First-principles data

- Ba2Zn2Al [Immm, No. 71]: HSE volume per atom 30.9 A^3/atom